formula  system  theory  remark  adsorbate-induced vacuum level shift relative to the adsorbate-free surface [eV]
surface-hydroxylated m-ZrO2(-111) (4.5 OH_br/nm²)  adsorbed product of the step O-Zr(NMe2)3* → O-Zr(NMe2)(NMeCH2)* + HNMe2 (earlier: Zr(NMe2)4 binds at O-H and loses NMe2 as HNMe2), surface coverage 0.75 nm⁻²  r2SCAN on r2SCAN+rVV10 geometries  the product may have lower forms  -0.12
clean α-Al2O3(0001)  adsorbed atomic S, surface coverage 0.73 nm⁻²  r2SCAN on r2SCAN+rVV10 geometries  -  0.13
HfO2(-111) (monoclinic, fluorinated, F coverage 18.3 nm⁻²)  intact adsorbed WF6, surface coverage 0.76 nm⁻²  r2SCAN on r2SCAN+rVV10 geometries  the surface is metastable, as it has a lower form; a bond of the surface opens  -0.53
a-InGaZnO4 (6.9 OH/nm²)  adsorbed product of the step O-Ti(OiPr)3* + H2O → O-Ti(OH)(OiPr)2* + iPrOH (earlier: Ti(OiPr)4 binds at O-H and loses OiPr as iPrOH), surface coverage 0.86 nm⁻²  r2SCAN on r2SCAN+rVV10 geometries  one small patch, and a learned potential made the glass; the surface is metastable, as it has a lower form; the product may have lower forms  -0.47
AlN(0001) surface with three F atoms per four surface Al atoms  intact adsorbed TiCl4, surface coverage 1.00 nm⁻²  r2SCAN on r2SCAN+rVV10 geometries  the slab has an unscreened polarization field; a bond of the surface opens  0.40